Calculated properties

[DFT (r2SCAN)] BiZnAg2 [P4/mmm]: plasma energy = 6.94 eV, root-mean-square Fermi velocity = 11.7 ×10⁵ m/s, ρ·λ = 12.3 ×10⁻¹⁶ Ω m², minimum plasma frequency = 6.62 eV, highest plasma frequency ωp in any direction = 7.09 eV, resistivity × MFP along the best axis = 12.2 ×10⁻¹⁶ Ω m²
[DFT (r2SCAN)] MoTaAgO6 [P-31c]: hole effective mass in the ab plane = 1.4 m_0, hole effective mass along the c axis = 0.77 m_0
[DFT (r2SCAN)] In4Rh2Ru [I4/mmm]: imaginary part of the dielectric constant due to interband transitions at 3 eV = 7.3, imaginary part of the dielectric constant due to interband transitions at 5 eV = 8.2
[DFT (r2SCAN)] Na2LuCO7P [P21/m]: 5d orbital population per Lu atom (occupied states) = 1.2, occupied Lu 5d band center relative to the valence band maximum = -3.90 eV, 4f orbital population per Lu atom (occupied states) = 14, occupied Lu 4f band center relative to the valence band maximum = -2.31 eV, 2p orbital population per C atom (occupied states) = 1.4, occupied C 2p band center relative to the valence band maximum = -5.59 eV
[r²SCAN+SOC] CsAlCl4 (cesium tetrachloroaluminate) [Pnma]: spin-orbit-induced spin splitting in the valence band = 0.00 meV, valence-band spin-splitting strength αv = 0.00 eV Å, SOC-induced conduction-band spin splitting = 0.00 meV, conduction-band spin-splitting coefficient α = 0.00 eV Å
[DFT (r2SCAN)] Ti2NiPdCu2Al2 [P-4m2]: orbital-resolved DOS at EF for Ti 3d (eV⁻¹ per Ti atom) = 0.94, orbital-resolved DOS at EF for Ni 3d (eV⁻¹ per Ni atom) = 0.42, orbital-resolved DOS at EF for Pd 4d (eV⁻¹ per Pd atom) = 0.17, orbital-resolved DOS at EF for Cu 3d (eV⁻¹ per Cu atom) = 0.15, orbital-resolved DOS at EF for Al 3p (eV⁻¹ per Al atom) = 0.24
[r²SCAN shifted to the HSE06 gap] InS (indium monosulfide) [Pnnm]: computed absorption edge offset above Eg = 0.34 eV, direct optical absorption onset E_onset at 10 μm⁻¹ = 2.77 eV, 589 nm absorption coefficient due to k-conserving transitions = 0.00 per μm, ideal solar cell efficiency η (thickness L = 0.5 μm, direct absorption) = 9.7 %
[r²SCAN shifted to the HSE06 gap] TlMnPaO6 [P312]: direct optical absorption onset E_onset at 1 μm⁻¹ = 3.53 eV, computed absorption edge offset above Eg = 0.20 eV, direct optical absorption onset E_onset at 10 μm⁻¹ = 3.69 eV, 589 nm absorption coefficient due to k-conserving transitions = 0.00 per μm, ideal solar cell efficiency η (thickness L = 0.5 μm, direct absorption) = 1.2 %
[DFT (r2SCAN)] TiGeSi [C2/c]: 3p orbital population per Si atom (occupied states) = 2.8, occupied Si 3p band center relative to the Fermi level = -3.82 eV
[hybrid DFT (HSE06)] Ba2FeNbO6 (barium iron niobate) [P63/mmc]: maximum absolute local magnetic moment on Fe (atomic-sphere integration) = 3.99 μB, maximum absolute local magnetic moment on O (atomic-sphere integration) = 0.29 μB
[DFT (r2SCAN)] La3Ta2As2N4 [I4/mmm]: magnitude of the As quadrupole coupling constant = 21.4 MHz, maximum arsenic nuclear quadrupole resonance (NQR) frequency = 10.7 MHz, zz component of the N electric-field-gradient tensor in its principal axis system = 3.20 ×10²¹ V/m², asymmetry parameter of the electric field gradient at N = 0.39, magnitude of the N quadrupole coupling constant = 1.58 MHz, maximum nitrogen nuclear quadrupole resonance (NQR) frequency = 1.34 MHz
[DFT (r2SCAN)] RuPmRa2O6 [Fm-3m]: closest Ru–O contact distance = 1.96 Å, closest Pm–O contact distance = 2.31 Å, closest Ra–O contact distance = 3.03 Å